Within PBEsol, the (001) surface plane of B1 InN (film thickness 11.6 Å) (remark: doubtful) is found to have a N(E) within ~0.2 eV of EF of 0.071 states/eV per atom.
A nanosheet of IrBr3 (space group C2/m) (2 monolayers) was studied in HSE06@PBE, where its calculated direct band gap equals 2.920 eV.